Sc2S3 [Immm], (011) surface
functional: r²SCAN
surface energy: 0.42 J/m²

monoclinic HfMo₂O₈ [C2/c, #15]
functional: r²SCAN
density: 5.83 g/cm³
energy above competing phases: -6 meV/atom
cohesive energy: 6.22 eV/atom